First-principles data

Formula & Symmetry & Theory & Atomic volume [Å³ per atom] \\
\hline
BaErCuS3 & Cmcm & HSE06 & 22.8 \\